Simulation summary

When ordered Si0.5Ge0.5 in R-3m, rhombohedral (under biaxial strain of +3% in the (10-10) plane) is calculated with HSE06 (remark: doubtful: the step to a band edge, which was taken from another method's bands, may not hold here), the calculated E_gap is 0.51 eV. In experiments on Si0.5Ge0.5 (alloy, amorphous), the optical gap is 1.45 eV (film, hydrogenated a-Si,Ge:H, about 50 at.% Ge, glow discharge, Tauc plot).
When Al2B3N4P in Imm2 is calculated with PBE, the cell volume per atom is 8.9 A^3/atom.
When Fe4Ni in R-3m is calculated with PBE, the calculated E_gap is 0.00 eV.
We ran RPBE+U on delafossite CuTaN2 in R-3m (+0.8% biaxial strain in the (10-10) plane) and found that its calculated min. direct gap is 1.288 eV.